DFT results

Q: What does PW91 give for the (110) CoPt2Ni surface (No. 47) (8.6 Å thick)?
A: The density of states within about 0.2 eV of the Fermi energy is 1.168 states/eV per atom, the degree of spin polarisation around E_F is -62.36 % and the highest spin moment of any atom is 1.998 Bohr magnetons.

Task: estimate the PBEsol result for a thin (110)-oriented layer of aluminum arsenide (AlAs) (approximately 8 Å thick, with Sb on the outermost As sites).
Answer: ionization potential 4.76 eV

Task: estimate the PBEsol result for CdZnSSe (No. 160).
Answer: average volume per atom 23.4 Å³ per atom

Experimentally, Ti (P63/mmc) has a mean surface energy of 1.7 J/m².
Task: estimate the PET-OMat-S (machine-learned potential) result for the (0001) α-titanium surface (No. 194) (13.9 Å thick).
Answer: E_surf 1.72 J m⁻²

When CuO (tenorite, C2/c) is measured, the work function is 5.3 eV.
Q: What does PBE give for the (101) surface plane of cupric oxide (CuO) (No. 131) (5.1 Å thick)?
A: The vacuum work function is 5.58 eV.

Task: estimate the PBE result for the (100) BaAl4 surface (No. 139) (4.6 Å thick).
Answer: vacuum work function 3.41 eV

Task: estimate the LDA result for a two-dimensional (2D) nanosheet of Ge2SSe (No. 11) (2 layers thick).
Answer: electron affinity (EA) 3.81 eV

Q: What does PBE give for the (100) BaSrCuO3 surface (No. 12) (19.5 Å thick) (remark: doubtful)?
A: The vacuum work function is 1.98 eV.